Calculated properties

eta-carbide-type Ti3Cu3O, Cu-site Ag (Ag_Cu) (6-fold site), 1 in 12 / DFT-LDA / electronic density of states near the Fermi level (within about 0.4 eV): 0.884 states/eV per atom
Ge-III, Be at a substitutional site (Be_Ge) (site 2 of 2), 1 in 24 / PET-OMat-S (machine-learned potential) / substitution energy: 1.13 eV
Rh5InAl4 (P4/mmm), Tl substituting for Al (site 1 of 2), 1 in 16 / PET-OMat-S (machine-learned potential) / substitution energy: 3.50 eV
BiGaO2S (P4mm), S-site As (As_S), 1 in 6 / WC (remark: doubtful: it includes the strain energy of another functional's geometry) / substitution energy: 2.58 eV
La2Au4CuGa3 (P-4m2) / PET-OMAD-S (machine-learned potential) / formation energy per atom: -0.61 eV per atom
Ti2IrRhNi2Al2 (P-4m2), Ti-site Hf (Hf_Ti), 1 in 8 / r²SCAN+SOC / electronic density of states near the Fermi level (within about 0.4 eV): 0.729 states/eV per atom
lithium niobate-type ZnGeO3, Ge-site B (B_Ge), 1 in 8 / DFT (PBEsol) / substitution energy: 0.86 eV
BaOsF6 (R-3) / DFT (PBEsol) / c11: 50.05 GPa / c12: 22.76 GPa / c13: 18.46 GPa / c33: 78.76 GPa / c44: 5.88 GPa / max. atomic spin moment m_s: 1.151 μ_B
TiMo3S6Se2 (Pm) / vdW-DF-C09 / electronic density of states near the Fermi level (within about 0.4 eV): 0.333 states/eV per atom
Nb3Ir (Pm-3n), Ir-site vanadium, 1 in 8 / optB88-vdW / electronic density of states near the Fermi level (within about 0.4 eV): 0.822 states/eV per atom
Zr3Co2Cu (P4/mmm) / r2SCAN meta-GGA / electronic density of states near the Fermi level (within about 0.2 eV): 0.953 states/eV per atom
In4NP3(11-20) slab (P3m1), 10.0 Å film / HISS / calculated minimum direct band gap: 1.559 eV
CaPdIn (P31m) / optB88-vdW / electronic density of states near the Fermi level (within about 0.4 eV): 0.505 states/eV per atom
CuZn8 (I4/mmm), Zn-site In (In_Zn) (next to 2 Cu and 10 Zn), 1 in 24 / MS-PBEl / electronic density of states near the Fermi level (within about 0.4 eV): 0.313 states/eV per atom
FrPbBi(010) slab (Imm2), 10.8 Å film / r2SCAN meta-GGA / VBM depth below vacuum: 3.43 eV
Mg2Sc2RhAg3 (I4/mmm) / r²SCAN+rVV10 / formation energy per atom: -0.39 eV per atom